Computed values

EAM (force field) gives tetragonal AlAg<sub>5</sub> (space group P4/mmm) (at 3 GPa) a lowest optical phonon at the zone centre (negative if imaginary) of 57.87 cm⁻¹. r2SCAN+rVV10 gives tetragonal AlCu<sub>2</sub>Rh (space group P4mm) a density of states within about 0.2 eV of the Fermi level of 0.366 states/eV per atom, a mean Fermi velocity of 5.145 10⁵ m/s, a Drude plasma energy (mean over directions) of 5.133 eV, a Drude plasma energy (in the basal plane) of 5.641 eV, a Drude plasma energy (along c) of 3.927 eV and a resistivity times mean free path, ρλ (mean over directions) of 13.08 10⁻¹⁶ Ω m².